MnFeCo$_{4}$Ga$_{2}$ (space group P4/mmm) | HISS | calculated band gap 0.00 eV
CdSn2S3 (space group Cmcm) | TASK | density of states within about 0.4 eV of the Fermi level 0.037 states/eV per atom
Hf$_{2}$Te (space group Cmcm) | HSE06 (remark: doubtful: it includes the strain energy of another functional's geometry) | energy of formation -0.37 eV per atom
Sr$_{2}$VNbO$_{6}$ (space group C2/m), ferromagnetic (001) planes stacked antiferromagnetically | r2SCAN | density of states within about 0.4 eV of the Fermi level 0.254 states/eV per atom | largest spin moment on one atom 1.521 μB
LuPt$_{2}$Ni (space group P4/mmm) | BEEF-vdW | bulk modulus 152 GPa
perovskite strontium ferrate(IV), (001) in-plane biaxial strain of -1% | PBEsol+DMFT | largest lasting moment of a d shell in the paramagnet 3.693 μB | largest instantaneous moment of a d shell 3.862 μB
Sr$_{2}$ScNbO$_{6}$ (space group C2/m) | HSE06 | density 5.198 g/cm³ | mean distance to the nearest neighbour 2.100 Å | lattice constant a 9.843 Å | lattice constant b 5.695 Å | lattice constant c 5.721 Å | β of the conventional cell 125.4 °
iridium tetrafluoride (IrF$_{4}$) (space group Fdd2), external pressure of 5 GPa | HSE06 | calculated band gap 1.70 eV
Co$_{7}$Ag (space group P$\bar{6}$m2), uniaxially strained by +1.2% along [11$\bar{2}$0] | PBEsol | mean transverse strain -0.363 %
Co$_{7}$AgCuSn$_{3}$ (space group Imm2) | HISS | net moment 1.05 μB per atom
Hg2NI (space group P63/mmc) | r2SCAN | energy of formation 0.16 eV per atom
Mg$_{2}$PbZnS$_{4}$ (space group P3m1), constrained to the Mg$_{2}$HgZnS$_{4}$ lattice | PBEsol (remark: doubtful) | hole mass (harmonic mean over directions) 1.207 m_e
CePtPO (space group P4/nmm) | r2SCAN | density of states within about 0.2 eV of the Fermi level 1.195 states/eV per atom
SiSe2 (space group P21/c) | HSE06+D3(BJ) | calculated band gap 3.29 eV [observed: SiSe2 (phase not stated): band gap 2.4 eV]
PbZn$_{4}$S$_{3}$Te$_{2}$ (space group I4/mmm), constrained to the PbCd$_{4}$S$_{3}$Te$_{2}$ lattice | WC | density of states within about 0.2 eV of the Fermi level 0.208 states/eV per atom
CuAgHgSiSe$_{2}$Te$_{2}$ (space group C2) | PBEsol | calculated band gap 0.00 eV